Relaxed structures from a DFT study of the reaction SiH3* → SiH3(g) (desorption of a radical) at a surface C atom on otherwise H-covered diamond(110)

They can include metastable forms and reference structures, such as a clean host or a free molecule. Learned potentials proposed many of the starting structures, and made any amorphous part.

A slab (C96H50Si), relaxed in r2SCAN+rVV10 with the first 48 atoms held:
147
Lattice="10.0618 0 0 0 10.6722 0 0 0 20" pbc="T T F"
H 0 0.266 6
H 2.515 0.266 6
H 5.031 0.266 6
H 7.546 0.266 6
H 1.258 2.402 6
H 3.773 2.402 6
H 6.289 2.402 6
H 8.804 2.402 6
H 0 3.823 6
H 2.515 3.823 6
H 5.031 3.823 6
H 7.546 3.823 6
H 1.258 5.96 6
H 3.773 5.96 6
H 6.289 5.96 6
H 8.804 5.96 6
H 0 7.381 6
H 2.515 7.381 6
H 5.031 7.381 6
H 7.546 7.381 6
H 1.258 9.517 6
H 3.773 9.517 6
H 6.289 9.517 6
H 8.804 9.517 6
C 0 0.889 6.882
C 2.515 0.889 6.882
C 5.031 0.889 6.882
C 7.546 0.889 6.882
C 1.258 1.779 6.882
C 3.773 1.779 6.882
C 6.289 1.779 6.882
C 8.804 1.779 6.882
C 0 4.447 6.882
C 2.515 4.447 6.882
C 5.031 4.447 6.882
C 7.546 4.447 6.882
C 1.258 5.336 6.882
C 3.773 5.336 6.882
C 6.289 5.336 6.882
C 8.804 5.336 6.882
C 0 8.004 6.882
C 2.515 8.004 6.882
C 5.031 8.004 6.882
C 7.546 8.004 6.882
C 1.258 8.893 6.882
C 3.773 8.893 6.882
C 6.289 8.893 6.882
C 8.804 8.893 6.882
C 1.258 2.669 8.124
C 3.774 2.67 8.126
C 6.288 2.67 8.126
C 8.804 2.669 8.124
C 0 3.556 8.125
C 2.516 3.556 8.124
C 5.031 3.555 8.142
C 7.546 3.556 8.124
C 1.258 6.227 8.125
C 3.775 6.225 8.125
C 6.287 6.225 8.125
C 8.804 6.227 8.125
C 0 7.113 8.124
C 2.516 7.113 8.125
C 5.031 7.113 8.126
C 7.546 7.113 8.125
C 1.257 9.785 8.124
C 3.774 9.784 8.124
C 6.288 9.784 8.124
C 8.805 9.785 8.124
C 0 10.671 8.123
C 2.515 10.671 8.124
C 5.031 10.671 8.124
C 7.546 10.671 8.124
C 0 0.891 9.384
C 2.515 0.891 9.385
C 5.031 0.892 9.384
C 7.547 0.891 9.385
C 1.257 1.774 9.384
C 3.774 1.776 9.38
C 6.288 1.776 9.38
C 8.805 1.774 9.384
C 0 4.45 9.386
C 2.515 4.448 9.385
C 7.547 4.448 9.385
C 5.031 4.455 9.427
C 1.258 5.333 9.386
C 3.772 5.334 9.39
C 6.29 5.334 9.39
C 8.804 5.333 9.386
C 0 8.007 9.385
C 2.514 8.01 9.383
C 5.031 8.008 9.388
C 7.548 8.01 9.383
C 1.257 8.892 9.383
C 3.773 8.892 9.386
C 6.289 8.892 9.386
C 8.805 8.892 9.383
C 1.255 2.684 10.614
C 3.763 2.672 10.617
C 6.299 2.672 10.617
C 8.807 2.684 10.614
C 0 3.538 10.616
C 2.511 3.534 10.61
C 7.55 3.534 10.61
C 1.258 6.246 10.616
C 8.804 6.246 10.616
C 3.764 6.251 10.606
C 6.298 6.251 10.606
C 0 7.097 10.616
C 2.511 7.104 10.611
C 5.031 7.094 10.62
C 7.55 7.105 10.611
C 1.257 9.8 10.615
C 3.773 9.801 10.617
C 6.289 9.801 10.617
C 8.805 9.8 10.615
C 0 10.654 10.616
C 2.514 10.653 10.617
C 5.031 10.655 10.617
C 7.547 10.653 10.617
C 5.031 3.537 10.699
H 0 0.578 11.531
H 2.51 0.573 11.535
H 5.031 0.579 11.533
H 7.552 0.573 11.535
H 3.719 2.043 11.508
H 6.343 2.043 11.507
H 1.258 2.09 11.531
H 8.804 2.09 11.531
H 0 4.133 11.532
H 2.503 4.13 11.526
H 7.559 4.13 11.526
H 1.262 5.652 11.533
H 3.73 5.659 11.519
H 6.332 5.659 11.519
H 8.8 5.652 11.533
H 0 7.694 11.532
H 2.514 7.698 11.528
H 5.031 7.684 11.541
H 7.548 7.698 11.528
H 1.256 9.203 11.53
H 3.775 9.205 11.533
H 6.287 9.205 11.533
H 8.805 9.203 11.53
Si 5.031 4.063 12.584
H 5.032 5.459 13.097
H 3.842 3.427 13.22
H 6.218 3.424 13.22
